Formula	Space group	Theory	Remark	Result
TiZn6Rh	Fm-3m	PET-OMat-S (machine-learned potential)	-	Voigt–Reuss–Hill shear modulus 37.70 GPa; polycrystalline Young's modulus (Hill) 102.6 GPa; single-crystal elastic constant C11 149.9 GPa; single-crystal elastic constant C12 109.5 GPa; single-crystal elastic constant C44 57.16 GPa; Poisson's ratio (Hill) 0.361
SrPd2GeP	I4mm	PET-OMAD-S (machine-learned potential)	-	Voigt–Reuss–Hill shear modulus 45.07 GPa; polycrystalline Young's modulus (Hill) 117.0 GPa; single-crystal elastic constant C11 163.0 GPa; single-crystal elastic constant C12 47.09 GPa; single-crystal elastic constant C13 74.43 GPa; single-crystal elastic constant C33 152.5 GPa
ZrPbO4	I-4m2	SevenNet-l3i5 (machine-learned potential)	-	Voigt–Reuss–Hill shear modulus 26.24 GPa; polycrystalline Young's modulus (Hill) 74.02 GPa; single-crystal elastic constant C11 224.1 GPa; single-crystal elastic constant C12 90.27 GPa; single-crystal elastic constant C13 113.6 GPa; single-crystal elastic constant C33 165.9 GPa
Sb2S2Se	R-3m	PET-MAD-S 1.6+D3(BJ) (machine-learned potential)	-	Voigt–Reuss–Hill shear modulus 20.20 GPa; polycrystalline Young's modulus (Hill) 51.18 GPa; single-crystal elastic constant C11 75.76 GPa; single-crystal elastic constant C12 24.64 GPa; single-crystal elastic constant C13 23.41 GPa; single-crystal elastic constant C33 45.37 GPa
TiPtNi2	Cmcm	SevenNet-0 (machine-learned potential)	-	Voigt–Reuss–Hill shear modulus 55.54 GPa; polycrystalline Young's modulus (Hill) 152.6 GPa; Poisson's ratio (Hill) 0.374; longitudinal wave speed cL in a polycrystal 4.880 km s⁻¹; aggregate shear-wave velocity VS 2.191 km s⁻¹; Debye temperature from elastic constants 313.5 K
Cd2Hg4TeS3Se2	P1	Stillinger-Weber (force field)	-	Voigt–Reuss–Hill shear modulus 24.14 GPa; polycrystalline Young's modulus (Hill) 63.46 GPa; highest Γ-point phonon frequency of the simulation cell 346.7 cm^-1; energy relative to the composition-weighted average of CdHg2S2Se and CdHg2Te2Se in their Cmc21 forms 7.794 meV atom⁻¹; Poisson's ratio (Hill) 0.315; longitudinal wave speed cL in a polycrystal 3.534 km s⁻¹
HfSnO4	P2/c	PET-OMAD-S (machine-learned potential)	-	Voigt–Reuss–Hill shear modulus 41.95 GPa; polycrystalline Young's modulus (Hill) 116.2 GPa; Poisson's ratio (Hill) 0.385; longitudinal wave speed cL in a polycrystal 5.558 km s⁻¹; aggregate shear-wave velocity VS 2.406 km s⁻¹; Debye temperature from elastic constants 337.4 K
CuSbSn	F-43m	PET-OMAD-S (machine-learned potential)	-	Voigt–Reuss–Hill shear modulus 8.13 GPa; polycrystalline Young's modulus (Hill) 23.50 GPa; single-crystal elastic constant C11 112.0 GPa; single-crystal elastic constant C12 52.45 GPa; single-crystal elastic constant C44 1.98 GPa; Poisson's ratio (Hill) 0.446
WIr5Al4	P4/mmm	PET-OMAD-S (machine-learned potential)	-	Voigt–Reuss–Hill shear modulus 125.2 GPa; polycrystalline Young's modulus (Hill) 321.2 GPa; single-crystal elastic constant C11 455.2 GPa; single-crystal elastic constant C12 129.1 GPa; single-crystal elastic constant C13 196.3 GPa; single-crystal elastic constant C33 292.1 GPa
LiMgN	F-43m	PBEsol	-	Voigt–Reuss–Hill shear modulus 85.80 GPa; polycrystalline Young's modulus (Hill) 201.9 GPa; single-crystal elastic constant C11 270.8 GPa; single-crystal elastic constant C12 20.71 GPa; single-crystal elastic constant C44 66.41 GPa
TaWMo4	Cmmm	EAM (force field)	-	Voigt–Reuss–Hill shear modulus 117.1 GPa; polycrystalline Young's modulus (Hill) 306.6 GPa; Poisson's ratio (Hill) 0.309; longitudinal wave speed cL in a polycrystal 5.731 km s⁻¹; aggregate shear-wave velocity VS 3.010 km s⁻¹; Debye temperature from elastic constants 397.5 K
Sr2SH2	I4/mmm	PET-MAD-S 1.6 (machine-learned potential)	-	Voigt–Reuss–Hill shear modulus 28.12 GPa; polycrystalline Young's modulus (Hill) 70.72 GPa; single-crystal elastic constant C11 127.7 GPa; single-crystal elastic constant C12 4.75 GPa; single-crystal elastic constant C13 17.57 GPa; single-crystal elastic constant C33 102.7 GPa
HfTiMoPt	P4mm	PET-OMat-S (machine-learned potential)	-	Voigt–Reuss–Hill shear modulus 55.41 GPa; polycrystalline Young's modulus (Hill) 150.2 GPa; single-crystal elastic constant C11 244.2 GPa; single-crystal elastic constant C12 149.3 GPa; single-crystal elastic constant C13 121.8 GPa; single-crystal elastic constant C33 280.5 GPa
LaSc2F3At6	Cm	PET-MAD-S 1.6+D3(BJ) (machine-learned potential)	-	Voigt–Reuss–Hill shear modulus 12.82 GPa; polycrystalline Young's modulus (Hill) 33.67 GPa; Poisson's ratio (Hill) 0.314
NbCu2	Immm	PET-OMat-S (machine-learned potential)	doubtful: it relaxed to a cell whose proportions differ from the given one's by over 8%	Voigt–Reuss–Hill shear modulus 44.72 GPa; polycrystalline Young's modulus (Hill) 122.8 GPa; Poisson's ratio (Hill) 0.372; longitudinal wave speed cL in a polycrystal 5.032 km s⁻¹; aggregate shear-wave velocity VS 2.269 km s⁻¹; Debye temperature from elastic constants 316.0 K
LiCuC2	P4/mmm	HSE06	-	Voigt–Reuss–Hill shear modulus 24.71 GPa; polycrystalline Young's modulus (Hill) 63.96 GPa; single-crystal elastic constant C11 63.34 GPa; single-crystal elastic constant C12 3.83 GPa; single-crystal elastic constant C13 2.13 GPa; single-crystal elastic constant C33 504.2 GPa